Calculated properties

We ran transition-state theory on r²SCAN+rVV10 on the reaction [C2H3O2]* + MoCl5 → Cl* + [C2H3O2]MoCl4* at a full inhibitor layer of acetic acid (bound by AcOH → C2H3O2* + ½ H2; 7.6 per nm²), less one molecule per cell, on clean Ru(0001) (1.57 nm² supercell, gas pressure 10 Pa) (remark: not checked against measurements; from a constrained structure, not a true saddle; the adsorbed precursor is ionized, so this holds only at about one per cell; the product can fall back, so it assumes a further step that takes 1 s; the top may be a constrained point on the way into the layer; with estimated vibrations) and found that its log10 of net reaction events per site per second at 250 °C, disregarding competing reactions is 4.1, its log10 of net reaction events per site per second at 400 °C, disregarding competing reactions is 3.5 and its log10 of net reaction events per site per second at 550 °C, disregarding competing reactions is 0.7. We ran r²SCAN-D4//ωB97X-D3(BJ) on the gas-phase dissociative electron attachment e⁻ + AlMe(AsH3) → Al(AsH3)⁻ + CH3 (remark: not checked against measurements) and found that its thermochemical threshold at 0 K is 1.83 eV. We ran HSE06 ΔSCF on r²SCAN geometries on an O atom (neighbours Zn at 1.91 Å (which has 4 O), Zn at 1.91 Å (4 O), In at 2.04 Å (5 O)) in amorphous In-Ga-Zn oxide (In:Ga:Zn = 5:1:6) (defect-free, quenched sample 3) (remark: not checked against measurements; a learned potential made the glass) and found that its O 1s core-level binding energy shift relative to the O average in the defect-free film is -0.02 eV. We ran HSE06 on r²SCAN+rVV10 geometries on the (110) boundary between ferroelectric domains with polarizations 180° apart in tetragonal BaTiO₃ (ε11 = ε22 = -0.5%, P ∥ x3) (remark: not checked against measurements; the cell's two walls may interact; may not be converged with the cell's length) and found that its Peierls energy barrier for one-step translation of the whole domain wall is 37.2 mJ/m². When the 14 O atoms (those within 4 Å of the defect) at an O vacancy holding two H (charge 0; as two H on metals; the missing O was bonded to 1 In, 1 Ga and 2 Zn; nearest metals Ga at 1.8 Å, Zn at 2.0 Å, In at 2.2 Å, Zn at 2.3 Å and In at 3.6 Å) in a-InGaZnO₄ (cooling rate 270 K/ps) is calculated with r2SCAN (remark: not checked against measurements; a learned potential made the glass), the mean initial-state ΔEB(O 1s) relative to the same atoms with no defect is 0.03 eV. We ran scalar-relativistic ωB97M-V on a free pair of neutral iodine and hafnium atoms (lowest-lying state found, central collision (b = 0), energy in the centre-of-mass frame) (remark: not checked against measurements; lacks spin-orbit coupling, which matters here) and found that its distance of closest approach r0 at E = 1 eV is 2.063 Å, its distance of closest approach r0 at E = 3 eV is 1.984 Å, its distance of closest approach r0 at E = 10 eV is 1.813 Å, its distance of closest approach r0 at E = 30 eV is 1.579 Å and its distance of closest approach r0 at E = 100 eV is 1.271 Å. When PCl3 adsorbed on Si(100)-(2×1), with one Cl on each dimer atom (1.18 nm² cell) is calculated with transition-state theory on HSE06-D3(BJ)//r²SCAN+rVV10 (remark: not checked against measurements), the 150 °C rate constant for desorption as the intact molecule, as log10(k/s⁻¹) is 12.8. When Ga-for-Sn substitution in a freestanding 1T-phase SnS₂ monolayer is calculated with dielectric-dependent range-separated hybrid r²SCAN, the preferred charge state when the Fermi level lies at the middle of the band gap is -1 e, the most positive thermodynamically stable charge is 1 e and the minimum stable charge state is -1 e. When diffusion of the Si vacancy along the coincidence interface of C54 TiSi2(001) with bcc Ta(110) (matched at 6:15 surface cells, rotated by 10.7°, Ta strained by 1.6% and 0.2%, with a the shortest axis and c the longest) is calculated with RPBE (remark: the same calculation in r2SCAN missed its lab check; an idealized interface), the point-defect segregation energy from bulk TiSi₂ (negative if exothermic) is -1.82 eV. When an In atom (bonded to 5 O and 1 H; to 5 O without the defect; 1.89 Å from the defect) at an O vacancy holding two H (charge 0; as two H on metals; the missing O was bonded to 3 In and 1 Zn; nearest metals In at 2.0 Å, In at 2.5 Å, Zn at 2.5 Å, In at 2.7 Å and In at 2.8 Å) in amorphous phase of In-Ga-Zn-O with 5:1:3 cation stoichiometry is calculated with r2SCAN (remark: such values missed their lab check, which had only other elements; a learned potential made the glass; includes a lasting rearrangement of the glass), the ¹¹⁵In nuclear quadrupole coupling constant (C_Q) is 189 MHz and the EFG tensor asymmetry is 0.38. We ran ωB97X-D3(BJ) on the transition state of the gas-phase protolysis SiH3N(CH3)2 + CH3OH → SiH2(N(CH3)2)(OCH3) + H2 (singlet path) and found that its absolute value of the imaginary frequency is 1171 cm-1, its r_Si–H (extra reactant–reactant bond) is 1.91 Å, its Si-H MBO (additional reactant–reactant bond) is 0.15 and its Hirshfeld charge of the first reactant fragment is -0.11 e. We ran optB88-vdW//rev-vdW-DF2 on the elementary step CCHCHCHCCHCHC* + * → CCHCHCHC* + CHCHC* on Rh(111) (remark: the same calculation in rev-vdW-DF2 missed its lab check) and found that its forward activation barrier from the adsorbed reactant is 1.28 eV.